Simulation summary

| compound | symmetry | case | theory | remark | result |
|---|---|---|---|---|---|
| S₂V | - | ultrathin sheet, in-plane εxx = εyy = +2.4% | LDA | - | work function 5.71 eV |
| CdPTe₃ | #12 | ε_biax = +3.6% in the (001) plane, all other strains zero | PBE+D3(BJ) | - | mean electron effective mass 0.13 m_e |
| V2Cd10Al3 | Pnnm | - | PBE | - | volume 20.6 Å³/atom |
| Cr₃NPd | #221 | - | PBE | doubtful | density of states within about 0.2 eV of the Fermi level 1.353 states/eV per atom |
| ordered InAs₀.₇₅P₀.₂₅ | #215 | - | PET-OMat-S+D3(BJ) (machine-learned potential) | - | lowest optical phonon at the zone centre (negative if imaginary) 48.26 cm⁻¹ |
| Mg3ZnO4 | Cmmm | - | rigid-ion Morse (force field) | without LO-TO splitting | highest zone-center phonon frequency 704 cm-1 |
| CHfN₂Ti₂ | #44 | +1% strain along [100], no Poisson relaxation | PBE | - | density of states within about 0.2 eV of the Fermi level 0.365 states/eV per atom |
| NbO₅Ta | #6 | biaxially strained by -1% in the (010) plane | PBE | - | longest distance from Nb to its first shell of neighbours 2.245 Å; strain normal to the (010) plane 0.165 % |
| ordered Ga₀.₅Al₀.₅P | #115 | biaxially strained by +1% in the (001) plane | GFN1-xTB (tight binding) | - | volume 22.2 Å³/atom |
| ZrSnAs2I2 | P2/m | +1% biaxial strain in the (100) plane | PBE+D3(BJ) | - | volume 29.8 Å³/atom |
| ordered Hf₀.₇₅Ti₀.₂₅O₂ | #121 | - | vdW-DF-cx | - | hole mass (harmonic mean over directions) 1.553 m_e |
| CGePb₂ | #8 | - | PET-MAD-S 1.6 (machine-learned potential) | - | shear modulus (Hill average) 14.70 GPa; Young's modulus (Hill average) 40.05 GPa |